[DD-r2SCAN] monoclinic hafnium dioxide in P2₁/c, No. 14, Hᵢ-Nᵢ, net spin 1 μB at charge +1 and 0 μB at charge 0, in a metastable form at charge 0 (remark: one charge is never the lowest (negative U)): mass-weighted displacement ΔQ between the charge states (+1/0) = 2.94 amu^½ Å, largest displacement of an atom between the charge states (+1/0) = 0.26 Å
[DD-r2SCAN] alpha-quartz SiO2 in P3221, P on Si's site next to a vacancy of O, net spin 0 μB at charge +1 and 1 μB at charge 0, in a metastable form at charge 0: mass-weighted displacement ΔQ between the charge states (+1/0) = 6.69 amu^½ Å, largest displacement of an atom between the charge states (+1/0) = 0.66 Å
[DD-r2SCAN] beta-silicon nitride, point defect Mn_{Si}, net spin 3 μB at charge 0 and 4 μB at charge -1: mass-weighted displacement ΔQ between the charge states (0/-1) = 1.19 amu^½ Å, largest displacement of an atom between the charge states (0/-1) = 0.12 Å
[r2SCAN] monoclinic ZrO2 in P21/c, interstitial F, net spin 1 μB at charge 0 and 0 μB at charge -1, in a metastable form at charge -1: mass-weighted displacement ΔQ between the charge states (0/-1) = 3.24 amu^½ Å, largest displacement of an atom between the charge states (0/-1) = 0.34 Å
[HSE06] Si (silicon), point defect Mn_{Si}, net spin 4 μB at charge -1 and 5 μB at charge -2: mass-weighted displacement ΔQ between the charge states (-1/-2) = 1.52 amu^½ Å, largest displacement of an atom between the charge states (-1/-2) = 0.09 Å
[r2SCAN] GaN (gallium(III) nitride), point defect Mn_{Ga}, net spin 3 μB at charge +1 and 4 μB at charge 0: mass-weighted displacement ΔQ between the charge states (+1/0) = 1.30 amu^½ Å, largest displacement of an atom between the charge states (+1/0) = 0.13 Å
[HSE06] InGaZnO₄ (IGZO) in P2/m, No. 10, point defect S_{O}, with its cations ordered, on the O site with 1 Ga + 3 In neighbours at a mean 2.15 Å, net spin 1 μB at charge +1 and 0 μB at charge 0, in a metastable form at charge +1 (remark: one charge is never the lowest (negative U)): mass-weighted displacement ΔQ between the charge states (+1/0) = 2.91 amu^½ Å, largest displacement of an atom between the charge states (+1/0) = 0.26 Å
[HSE06] 4H-SiC in P63mc, Rh on Si's site, on the hexagonal site of Si, net spin 1 μB at charge 0 and 2 μB at charge -1: mass-weighted displacement ΔQ between the charge states (0/-1) = 0.75 amu^½ Å, largest displacement of an atom between the charge states (0/-1) = 0.08 Å
[r2SCAN] alpha-aluminium oxide, point defect Irᵢ, net spin 1 μB at charge +2 and 0 μB at charge +1: mass-weighted displacement ΔQ between the charge states (+2/+1) = 4.57 amu^½ Å, largest displacement of an atom between the charge states (+2/+1) = 0.29 Å
[r2SCAN] zinc-blende Si₀.₅Ge₀.₅, point defect Fᵢ, an ordered alloy, net spin 0 μB at charge +1 and 1 μB at charge 0 (remark: the same atoms are lower as another defect; one charge is never the lowest (negative U)): mass-weighted displacement ΔQ between the charge states (+1/0) = 3.00 amu^½ Å, largest displacement of an atom between the charge states (+1/0) = 0.29 Å
[HSE06] extra O atom at an interstitial site near the amorphous Al₂O₃/amorphous InGa₃Zn₂O₈ interface, 6.4 Å into the amorphous InGa3Zn2O8 from interface 2, bonded to 1 O at charge +2, bonded to 1 Ga + 2 In + 1 Zn at charge -2 (remark: one site in one model; a metastable level; the glass itself may hold the carrier; the defect moves or rebonds away from this site; this method missed its lab check; includes rebonding): mass-weighted displacement ΔQ between the charge states (0/-1) = 15.6 amu^½ Å
[HSE06] an O vacancy near the interface of orthorhombic Hf0.5Zr0.5O2(100) on amorphous SiO2, 0.4 Å into the orthorhombic Hf0.5Zr0.5O2 from interface 2, at a site bonded to 1 Hf + 1 Zr (remark: one site in one model; this method missed its lab check; includes rebonding): mass-weighted displacement ΔQ between the charge states (+2/0) = 16.4 amu^½ Å
[HSE06] interstitial H near the interface of nitrided SiO2 on 4H-SiC(11-20), 3.8 Å into the amorphous SiO2 from interface 2, bonded to 1 N at charge +1, bonded to 1 Si at charge -1 (remark: one site in one model; its depth differs with its charge; this method missed its lab check; includes rebonding): mass-weighted displacement ΔQ between the charge states (+1/-1) = 7.7 amu^½ Å